HfNiGa (P-62m), (10-10) surface, 5.9 Å film by optB88-vdW -> electron work function 4.2 eV
Ni3PtSi4(010) surface (P2_1/m), thickness t = 3.4 Å by HSE06 -> electron work function 5.0 eV
Hf3SSe2Te3 (R3), two-dimensional (2D) nanosheet, 2-layer stack by LDA -> electron work function 5.0 eV
V2S3 (R-3c), (10-11) surface, 9.3 Å film by r2SCAN -> electron work function 5.4 eV
Zn6Zr2Sc(10-10) surface (P6/mmm), thickness t = 12.8 Å by r2SCAN -> electron work function 4.5 eV
SnCuPd4(010) surface (C2/m), thickness t = 4.3 Å by r2SCAN -> electron work function 4.6 eV
Ru3TaGe2(101) surface (P4/mmm), thickness t = 11.4 Å by rev-vdW-DF2 -> electron work function 4.8 eV
GaAgSc, film, in (100) orientation,, approximately 9 Å in thickness, {11-20}-oriented with respect to the parent hexagonal axes by HSE06 -> electron work function 4.3 eV